Computed values

MgZnGa (Pnma, No. 62); r²SCAN; decomposition energy ΔE_d (compound minus competing phases) 25 meV per atom; density of states at the Fermi energy 0.25 per eV per atom